First-principles data

crystal & symmetry & system & theory & remark & result \\
\hline
gamma′-TaCo3 & - & - & HISS+SOC & - & wavenumber of the lowest-lying optical phonon at the Brillouin zone centre (negative if imaginary) 184.5 cm⁻¹ \\
CdZn5S4Se2 & P3m1 & +6.75% shear strain between [0001] and [11-20] & DFT (r2SCAN) & - & ⟨d_NN⟩ 2.361 Å; smallest first-neighbour distance of sulfur 2.327 Å; longest S–X distance (X = first-shell neighbor) 2.500 Å \\
ZnBi2ZrO6 & R3 & - & SevenNet-0 (machine-learned potential) & - & bulk modulus B 75 GPa \\
L12 PtPd3 & - & -2% biaxial strain in the (001) plane & DFT-PBEsol & - & theoretical band-gap energy 0.0 eV \\
Ti2VSi3 & Amm2 & at 4 GPa & PET-OMat-S (machine-learned potential) & - & wavenumber of the lowest-lying optical phonon at the Brillouin zone centre (negative if imaginary) 157.9 cm⁻¹ \\
LiBeZrAu & F-43m & - & PET-MAD-S 1.6 (machine-learned potential) & without LO-TO splitting & highest optical phonon frequency at Γ 378 cm⁻¹ \\
Zn3CdO2S2 & C2 & +2% biaxial strain in the (001) plane & r2SCAN+D4 & - & mean electronic dielectric constant ε_∞ 5.418; long-wavelength index of refraction (isotropic average) 2.328 \\
silver aluminium selenide (AgAlSe2) & P-4m2 & - & DFT (r2SCAN) & - & ΔE relative to I-42d 36.89 meV/atom \\